r2SCAN+rVV10 predicts that an isolated sheet of ordered PtS0.5Se1.5 (Pm) (1L) has a computed band-gap energy of 1.62 eV.